Co₃Cu₅ (P4/mmm) by r2SCAN meta-GGA => average DOS within approximately ±0.2 eV of the Fermi level 0.586 states/eV per atom, spin polarization near EF -52.57 %, maximum site-projected spin moment 1.936 μ_B, M_orb for the most magnetic atomic species 0.059 μ_B
BaEr₂CuO₅ (Immm) by DFT (PBEsol) (remark: doubtful) => average DOS within approximately ±0.2 eV of the Fermi level 0.451 states/eV per atom, spin polarization near EF -74.62 %
Ta₅CN₄ (R3̄m), at 6 GPa by rSCAN => average DOS within approximately ±0.2 eV of the Fermi level 0.339 states/eV per atom
Cu₃Sb (Pm3̄m) by HSE06 hybrid DFT => average DOS within approximately ±0.2 eV of the Fermi level 0.229 states/eV per atom, Fermi-surface average of vF 12.06 10⁵ m/s
NbCo₄Ti₅ (P4/mmm), at 9 GPa by HSE06 hybrid DFT => average DOS within approximately ±0.2 eV of the Fermi level 0.374 states/eV per atom, spin polarization near EF 20.06 %, maximum site-projected spin moment 1.613 μ_B
Ta2AgO6 (P-1) by r2SCAN meta-GGA (remark: doubtful: a missing or small moment may come from starting with too little spin, or none) => average DOS within approximately ±0.2 eV of the Fermi level 0.293 states/eV per atom
Mn₅Ta (P6̄2m) by r2SCAN meta-GGA => average DOS within approximately ±0.2 eV of the Fermi level 0.555 states/eV per atom, spin polarization near EF 10.29 %, maximum site-projected spin moment 3.776 μ_B
InGaPSb (Pmmm), on the lattice of InGaAsSb by LDA (VWN) => average DOS within approximately ±0.2 eV of the Fermi level 0.505 states/eV per atom, Fermi-surface average of vF 6.892 10⁵ m/s
Nb₂MoNi (P4/mmm) by DFT-LDA => average DOS within approximately ±0.2 eV of the Fermi level 0.940 states/eV per atom, Fermi-surface average of vF 3.279 10⁵ m/s
MgScAl₆ (P4/mmm), +1% biaxial strain in the (001) plane by revTPSS => average DOS within approximately ±0.2 eV of the Fermi level 0.426 states/eV per atom, ⟨σ∥⟩ (tension positive) 1.667 GPa
NbSn₂Se₄Te₂ (P3m1) by r2SCAN+D3(BJ) => average DOS within approximately ±0.2 eV of the Fermi level 0.391 states/eV per atom
ScHf₂N₃ (P3̄m1) by DFT-LDA => average DOS within approximately ±0.2 eV of the Fermi level 0.251 states/eV per atom
MnFeGe₂ (P4/mmm), -2.25% biaxial strain in the (100) plane by N12 (remark: doubtful: the cell isn't fully relaxed) => average DOS within approximately ±0.2 eV of the Fermi level 0.750 states/eV per atom, Fermi-surface average of vF 2.946 10⁵ m/s, spin polarization near EF -34.13 %, maximum site-projected spin moment 0.604 μ_B, E_strain 15.06 meV/atom, ⟨σ∥⟩ (tension positive) -8.950 GPa
Co3Ni (P-6m2) by rSCAN => average DOS within approximately ±0.2 eV of the Fermi level 0.764 states/eV per atom, Fermi-surface average of vF 3.716 10⁵ m/s, spin polarization near EF -66.90 %, maximum site-projected spin moment 1.807 μ_B
PuRh3 (Pm-3m), +3.6% biaxial strain in the (111) plane by DFT-LDA => average DOS within approximately ±0.2 eV of the Fermi level 4.068 states/eV per atom, Fermi-surface average of vF 0.955 10⁵ m/s, E_strain 34.16 meV/atom, ⟨σ∥⟩ (tension positive) 9.562 GPa
beta1-Cu₃Al (Fm3̄m), +0.5% uniaxial strain along [111] by DFT-LDA => average DOS within approximately ±0.2 eV of the Fermi level 0.258 states/eV per atom, Fermi-surface average of vF 11.99 10⁵ m/s, E_strain 0.224 meV/atom, applied uniaxial stress (σ > 0 for tension) 1.478 GPa
Mg₃Pd₄Cd₂ (P3̄m1) by r2SCAN meta-GGA => average DOS within approximately ±0.2 eV of the Fermi level 0.330 states/eV per atom, C11 167.6 GPa, C12 83.59 GPa, C13 62.16 GPa, C33 162.1 GPa, C44 18.33 GPa
MgMnZn (P4/nmm) by r2SCAN+rVV10 => average DOS within approximately ±0.2 eV of the Fermi level 0.568 states/eV per atom
FeZn₆ (Fm3̄m), +1% biaxial strain in the (111) plane by r2SCAN meta-GGA => average DOS within approximately ±0.2 eV of the Fermi level 0.304 states/eV per atom, spin polarization near EF 12.94 %, E_strain 1.787 meV/atom, ⟨σ∥⟩ (tension positive) 1.811 GPa
ScAgZn₆ (P4/mmm) by HSE06 hybrid DFT => average DOS within approximately ±0.2 eV of the Fermi level 0.223 states/eV per atom
Mn₂Ge (P6₃/mmc) by mBEEF => average DOS within approximately ±0.2 eV of the Fermi level 0.521 states/eV per atom, spin polarization near EF -25.62 %, maximum site-projected spin moment 3.363 μ_B
NpAsS (P4/nmm), +1.5% biaxial strain in the (001) plane, other dimensions held by r2SCAN meta-GGA => average DOS within approximately ±0.2 eV of the Fermi level 0.534 states/eV per atom, spin polarization near EF 71.64 %, maximum site-projected spin moment 3.587 μ_B, E_strain 7.051 meV/atom, ⟨σ∥⟩ (tension positive) 3.319 GPa
FeCo₂Ga (Fm3̄m) by HSE06 hybrid DFT => average DOS within approximately ±0.2 eV of the Fermi level 0.566 states/eV per atom, spin polarization near EF -55.96 %, maximum site-projected spin moment 3.085 μ_B
Hf₂WCo₃AlGe₂ (Pm), on the lattice of Ti2WCo3AlGe2 by HSE03 => average DOS within approximately ±0.2 eV of the Fermi level 0.274 states/eV per atom
Ca2YSe3 (P-3m1), on the lattice of Ca2YS3 by r2SCAN meta-GGA => average DOS within approximately ±0.2 eV of the Fermi level 0.203 states/eV per atom, arithmetic mean of the Voigt and Reuss shear moduli 53.22 GPa, Young's modulus (Voigt–Reuss–Hill average) 135.6 GPa, C11 168.1 GPa, C12 53.38 GPa, C13 78.02 GPa
AgCu2Cl4 (P-42m), at 4 GPa by AM05 (remark: doubtful: the average over energy may be far from the value at the Fermi level itself, and can even change the other way) => average DOS within approximately ±0.2 eV of the Fermi level 0.980 states/eV per atom
NbAu₂ (P6/mmm) by rev-vdW-DF2 => average DOS within approximately ±0.2 eV of the Fermi level 0.343 states/eV per atom, Fermi-surface average of vF 5.694 10⁵ m/s
Ca₂PdCuP₂ (P6̄m2), -1% biaxial strain in the (0001) plane by r2SCAN meta-GGA => average DOS within approximately ±0.2 eV of the Fermi level 0.190 states/eV per atom, E_strain 3.167 meV/atom, ⟨σ∥⟩ (tension positive) -2.604 GPa
ordered Ta₀.₅Nb₀.₅W (Pmmm), +3% biaxial strain in the (001) plane, other dimensions held by DFT (PBEsol) => average DOS within approximately ±0.2 eV of the Fermi level 0.767 states/eV per atom, Fermi-surface average of vF 6.182 10⁵ m/s, E_strain 46.97 meV/atom, ⟨σ∥⟩ (tension positive) 14.55 GPa
RuCo4Ni5 (P3m1) by HSE06 hybrid DFT => average DOS within approximately ±0.2 eV of the Fermi level 0.414 states/eV per atom, spin polarization near EF -28.03 %, maximum site-projected spin moment 2.085 μ_B
TaAg₃ (P4/nmm) by OFR2 => average DOS within approximately ±0.2 eV of the Fermi level 0.440 states/eV per atom
Hf₃Te₂ (I4/mmm) by r2SCAN+D3(BJ) => average DOS within approximately ±0.2 eV of the Fermi level 0.391 states/eV per atom